Ti<sub>6</sub>Cd<sub>2</sub>Cu in Fmmm, +0.75% uniaxial strain along [010] by r2SCAN meta-GGA → mean density of states in a window of roughly ±0.2 eV centred on E<sub>F</sub> 0.747 states/eV per atom
Sc<sub>4</sub>AuCu<sub>3</sub> in P4/mmm by GGA-PBEsol → mean density of states in a window of roughly ±0.2 eV centred on E<sub>F</sub> 0.702 states/eV per atom, G<sub>H</sub> 43.36 GPa, Hill-averaged Young's modulus 114.1 GPa, stiffness matrix element C11 164.5 GPa, stiffness matrix element C12 60.26 GPa, stiffness matrix element C13 83.36 GPa
Mg<sub>2</sub>Pd in I4/mmm, on the lattice of Ti2Pd by r2SCAN+SOC → mean density of states in a window of roughly ±0.2 eV centred on E<sub>F</sub> 0.318 states/eV per atom, average Fermi velocity 8.828 10⁵ m/s
YRuRh2C in P4/mmm by WC → mean density of states in a window of roughly ±0.2 eV centred on E<sub>F</sub> 0.646 states/eV per atom